First-principles data

Calculations on La$_{3}$Pt$_{2}$Si$_{3}$ [Cmcm] with DFT (r2SCAN) (remark: metallic, and in good metals electrons carry most of the heat) yield a bulk-to-shear modulus ratio of 2.04, a speed of sound (longitudinal) of 4.30 km/s, a transverse sound velocity of 2.34 km/s, a Debye velocity of 2.61 km/s, a θ$_{D}$ of 272 K and a theoretical minimum κ$_{L}$ of 0.61 W/mK.